First-principles data

Crystal, Space group, Theory, Lowest optical phonon at the zone centre (negative if imaginary) [cm⁻¹]
ordered ZnS0.25Se0.5Te0.25, "P-4m2, tetragonal", MACE-MPA-0+D3(BJ) (machine-learned potential), 39.66
Ba2SeH2, "I4/mmm, tetragonal", PET-MAD-S 1.6 (machine-learned potential), 76.99